Calculated properties

When the reaction cyclo[CH2CH2CH2CHCHCH]* → chd* + H* on Si/Ti-terminated C54-TiSi2(131) (axes a < b < c) (chd: 1,3-cyclohexadiene) is calculated with harmonic transition-state theory on RPBE//rev-vdW-DF2, the log10 kf(200 °C) in s⁻¹ is 7.3, the log10 kf(300 °C) in s⁻¹ is 8.2, the log10 kf(400 °C) in s⁻¹ is 8.9 and the log₁₀(k_−1/s⁻¹), reverse step, per site with θ = 1 for each reacting adsorbate, T = 300 °C is 10.0.

When an O atom (bonded to 1 In and 3 Zn; 3.78 Å from the defect) at interstitial H (charge -1; as a hydroxyl; nearest metals Zn at 2.5 Å, Zn at 2.5 Å, Zn at 2.5 Å, Zn at 2.8 Å and Ga at 3.2 Å) in amorphous indium gallium zinc oxide with an atomic ratio of In:Ga:Zn = 1:1:4 is calculated with LAK on r2SCAN geometries (remark: such values missed their lab check; a learned potential made the glass; it may ionize in a larger cell; metals trap two of the electrons, and in HSE06 such forms are almost never as stable as charge +1), the ¹⁷O C_Q is 1.58 MHz.

When gaseous AsF (name: arsenic monofluoride) is calculated with binary-encounter-Bethe (BEB) theory on Hartree-Fock orbitals with an ωB97M-V threshold (remark: this method missed its lab check), the maximum total EI cross section is 4.58 Å².

We ran HSE06-D3(BJ)//r2SCAN+rVV10 on the reaction N-GaMe2* + NH3 + NH3 → N-GaMe(NH2)* + CH4 + NH3 (co-reactant's ligand exchange; following N-H* + GaMe3 → N-GaMe2* + CH4; the grafted Ga is bonded to one N and one NH2 of the surface) on β-Si3N4(0001) with 6.0 NH2 and 6.0 NH per nm² (1.50 nm² cell) (remark: not checked against measurements; other bonds change too) and found that its reaction energy with reactants and products at infinite separation is -0.46 eV and its energy of desorption of both gaseous products is 0.43 eV.

When Al(MeCp)I2 adsorbed on Al-terminated D023-ZrAl3(110) is calculated with rev-vdW-DF2 (remark: this method missed its lab check; some starts fell apart, so it may be short-lived), the binding energy to the surface (negative if bound) is -2.51 eV and the formation energy taking Al(s), CH4(g), HI(g) and H2(g) as the reference states is 1.82 eV.

When electron-induced charge-separating dissociation of the isolated Co(CO)(NO)(THF) complex into Co(CO)(NO)⁻ and THF⁺, with the electron scattered (thf: tetrahydrofuran) is calculated with PBE0-D3(BJ)//ωB97X-D3(BJ) (remark: not checked against measurements), the reaction threshold energy from thermochemistry at 0 K is 8.53 eV.

We ran LAK on r2SCAN geometries on an O atom (bonded to 3 In; 3.94 Å from the defect) at interstitial H (charge -1; as H on metal; nearest metals In at 1.9 Å, In at 2.2 Å, Ga at 2.8 Å, Zn at 2.9 Å and In at 2.9 Å) in amorphous indium gallium zinc oxide with an atomic ratio of In:Ga:Zn = 3:1:1 (remark: such values missed their lab check; a learned potential made the glass; usually not the lowest form at this charge) and found that its ¹⁷O C_Q is 3.39 MHz.

We ran PBE0-D3(BJ) on r2SCAN+rVV10 geometries on the reaction Ta-O + CH3OH → Ta-OCH3 + H-O of one molecule with one Ta-O bond in amorphous Ta2O5 (at one 1.84 Å bond picked as typical, with the attacked Ta bonded to 6 O, and the leaving O to 2 Ta at an angle of 145° to the bond) (remark: a learned potential made the glass) and found that its calculated gamma-point energy gap of the simulation cell before exposure to the molecule is 5.52 eV and its calculated Γ-point band gap of the supercell in the pre-reaction complex is 5.37 eV.

When a complex of Fe incorporated on the Ga sublattice and Sn incorporated on the Ga sublattice in wurtzite GaN [P6_3mc] (charge 0, spin 2, about Cs symmetry, nucleus: Ga with 4 N at 1.90 to 1.97 Å, 3.2 Å from the atom with the most spin, mean of 2 alike) is calculated with DD-PBE0 on HSE06 geometries (remark: the isotropic part lacks core polarization), the ⁶⁹Ga isotropic hyperfine coupling is 6.79 MHz and the Ga-69 dipolar hyperfine constant A_dip (A∥ = A_iso + 2A_dip) is 0.57 MHz.

We ran HSE06 on a complex of Al incorporated on the La sublattice and an O vacancy in hexagonal La2O3 (charge -1, spin 1/2, on the O site with 4 La at a mean 2.39 Å, about Cs symmetry, nucleus: La with 7 O at 2.36 to 2.77 Å, 4.01 Å from the atom with the most spin, mean of 2 alike) (remark: hardly checked against measurements for such a metal; the orbital term is left out, and may be large; the isotropic part lacks core polarization) and found that its isotropic hyperfine constant a_iso of ¹³⁹La is 7.55 MHz and its ¹³⁹La dipolar hyperfine term A_dip (A∥ = A_iso + 2A_dip) is 0.25 MHz.

We ran LAK on r2SCAN geometries on Zn2SnO4 (P4122) with Si on 3.12% of the Zn sites (7.7×10²⁰ cm⁻³) (periodic array of neutral dopants, site beside 4 O, at the undoped r2SCAN lattice, site symmetry 2, no spin-orbit coupling) (remark: the same calculation in HSE06 missed its lab check; another form is close in energy, and other methods may prefer it) and found that its calculated ΔEg on doping (host-like band edges) is -0.098 eV.

We ran r2SCAN ΔSCF on r2SCAN+rVV10 geometries on a surface Hf atom (bonded to 6 O, and to Si of the adsorbate; 1.8 Å below the adsorbate-free surface's top heavy atom) beside intact adsorbed SiF2 on hydroxylated monoclinic HfO2(-111), with 2.3 terminal OH and 2.3 bridging OH per nm² (coverage 0.76 per nm²) (remark: its lab check passed, but had no case like this; less sure for a transition metal in a compound) and found that its binding energy offset of the hafnium 4f7/2 photoemission peak from the substrate's own peak is -0.16 eV, its initial-state part of BE(Hf 4f7/2) − BE(substrate Hf 4f7/2) is -0.11 eV and its core-hole screening contribution to the Hf 4f7/2 BE shift relative to the substrate signal is -0.05 eV.